Computed values

Task: estimate the rev-vdW-DF2 result for BH₂OC(CF₃)(CHC(CF₃)(O))(ads) → BHOC(CF₃)(CHC(CF₃)(O))(ads) + H(ads) on Ir(111) (remark: this method missed its lab check; a bond is so stretched that an adsorbate may be little more than its pieces; the saddle has no imaginary mode on a rigid slab; the barrier may be too low, as DFT didn't follow the whole path; the barrier may be far too high, as the path may not begin at the reactant's lowest pose).
Answer: activation barrier from the adsorbed reactant 0.33 eV

Q: What does RPBE//rev-vdW-DF2 give for the reaction CH3NH* → CH2NH* + H* on Ru(10-11)?
A: The activation barrier from the adsorbed reactant is 0.71 eV.

Q: What does optB88-vdW//rev-vdW-DF2 give for cyclo[CH(O)CHCHCHCH](ads) → CHCHCHCHCHO(ads) on Mo(110) (remark: the same calculation in rev-vdW-DF2 missed its lab check)?
A: The activation barrier from the adsorbed reactant is 0.72 eV.

Q: What does optB88-vdW//rev-vdW-DF2 give for the elementary step CHCCH* + * → CHC* + CH* on Rh(211) (remark: the same calculation in rev-vdW-DF2 missed its lab check; DFT didn't follow the whole path)?
A: The activation barrier from the adsorbed reactant is 0.75 eV.

Task: estimate the RPBE//rev-vdW-DF2 result for Mo(NH₃)F₅* rearrangement to Mo(NH₂)(HF)F₄* over Mo/N-terminated β-Mo₂N(001) (remark: a reactant or product has no intact minimum; further bonds break past the saddle).
Answer: activation barrier from the adsorbed reactant 0.32 eV

Task: estimate the r2SCAN+rVV10//rev-vdW-DF2 result for the HCO(a) → CH(a) + O(a) step on the C49-TiSi₂(021) slab terminated by Si (bulk cell with a < c < b) (remark: the same calculation in rev-vdW-DF2 missed its lab check).
Answer: activation barrier from the adsorbed reactant 0.36 eV

Q: What does optB88-vdW//rev-vdW-DF2 give for Al(iPr-amd)(CH₃)₂* → Al(CH₃)₂* + iPr-amd* on Al/Ni-terminated NiAl(110) (iPr-amd: N,N'-diisopropylacetamidinate) (remark: the same calculation in rev-vdW-DF2 missed its lab check)?
A: The activation barrier from the adsorbed reactant is 0.15 eV and the energy of the transition state relative to the gas-phase reactant is -0.87 eV.

Q: What does r2SCAN+rVV10//rev-vdW-DF2 give for AlHCl₂* → AlHCl* + Cl* on Al/Ir-terminated IrAl(110) (remark: the same calculation in rev-vdW-DF2 missed its lab check; a bond is so stretched that an adsorbate may be little more than its pieces)?
A: The activation barrier from the adsorbed reactant is 0.28 eV.

Q: What does RPBE//rev-vdW-DF2 give for dissociation of adsorbed SiI₃CH₂CHCH₂ into adsorbed SiI₂CH₂CHCH₂ and an adsorbed I atom on Si-terminated MnP-type RhSi(011) (axes b < a < c)?
A: The activation barrier from the adsorbed reactant is 1.20 eV and the energy of the transition state relative to the gas-phase reactant is 1.19 eV.

Q: What does r2SCAN+rVV10//rev-vdW-DF2 give for the reaction Mo((CH3)3CN)2* → Mo((CH3)3CN)* + (CH3)3CN* on Si-terminated tetragonal MoSi2(112) (remark: the same calculation in rev-vdW-DF2 missed its lab check; the saddle has no imaginary mode on a rigid slab; a much lower path may exist)?
A: The activation barrier from the adsorbed reactant is 1.34 eV.

Task: estimate the RPBE//rev-vdW-DF2 result for the surface reaction HI(ads) → H(ads) + I(ads) on Al/Rh-terminated RhAl(110) (remark: the saddle is mainly another motion than the bond's breaking).
Answer: activation barrier from the adsorbed reactant 0.03 eV and energy of the transition state relative to the gas-phase reactant -0.11 eV